Computed values

Compound & Case & Method & Remark & Result \\
\hline
Ga DB (N_3 back-bonds) with added Br, SiO$_2$ on polar GaN, near-interface & 0.7 Å inside GaN from interface 1, SiO$_2$/GaN on the (0001) Ga face & r2SCAN meta-GGA & one site in one model; the site was built around H, so may be tight; a lower structure may be missing; the passivant also bonds to other atoms; not checked against measurements & Br BE w.r.t. isolated atom (Fermi level at GaN VB maximum, positive = bound) 0.90 eV \\
Si$_4$O$_5$N$_2$/Si(001) & Si dangling bond (backed by three Si, a centre of the Pb family) with added Br near the interface, 0.9 Å from interface 1 on the Si side & r2SCAN meta-GGA & one site in one model; the site was built around H, so may be tight; a lower structure may be missing; not checked against measurements & detachment energy of bromine as a free atom, with the charge state staying at 0 1.07 eV; Br binding energy with respect to the isolated atom, Fermi energy at the valence-band edge of Si (positive if binding is favourable) 1.07 eV; energy gained on binding a free bromine atom when the Fermi level lies at silicon mid-gap 1.07 eV; Br binding energy with respect to the isolated atom, Fermi energy at the conduction-band edge of Si (positive if binding is favourable) 1.07 eV \\